DFT results

We ran TPSS on B$_{2}$V$_{3}$ in P4/mbm and found that its density of states N(E) averaged over approximately E$_{F}$ ± 0.2 eV is 0.357 states/eV per atom.
We ran DFT (LDA) on Mg2AgCd in Fm-3m (+1% uniaxial strain along [111]) and found that its density of states N(E) averaged over approximately E$_{F}$ ± 0.2 eV is 0.262 states/eV per atom, its ⟨v$_{F}$⟩ is 12.99 10⁵ m/s, its E$_{strain}$ is 0.769 meV atom⁻¹ and its uniaxial stress σ (positive in tension) is 1.283 GPa.
When MoNbS$_{4}$ in P$\bar{6}$m2 (+3% equibiaxial strain in (0001)) is calculated with PBE+D3(BJ), the density of states N(E) averaged over approximately E$_{F}$ ± 0.2 eV is 0.473 states/eV per atom, the E$_{strain}$ is 25.45 meV atom⁻¹ and the average in-plane stress (tensile positive) is 7.033 GPa.
We ran DFT-r2SCAN on an ultrathin sheet of NbPdS$_{6}$Ta and found that its density of states N(E) averaged over approximately E$_{F}$ ± 0.2 eV is 0.157 states/eV per atom.
We ran DFT-PBE on Al$_{4}$NiPt$_{3}$ in R3 (-0.5% equibiaxial strain in (0001)) and found that its density of states N(E) averaged over approximately E$_{F}$ ± 0.2 eV is 0.188 states/eV per atom.
We ran PBE+D3(BJ) on As$_{3}$I$_{3}$Sb$_{4}$ in C2/m and found that its density of states N(E) averaged over approximately E$_{F}$ ± 0.2 eV is 0.439 states/eV per atom.
When C$_{3}$Hf$_{2}$Ti in I4/mmm is calculated with optB86b-vdW, the density of states N(E) averaged over approximately E$_{F}$ ± 0.2 eV is 0.139 states/eV per atom.
We ran DFT-PBEsol on a sheet of ReSeTe and found that its density of states N(E) averaged over approximately E$_{F}$ ± 0.2 eV is 0.326 states/eV per atom.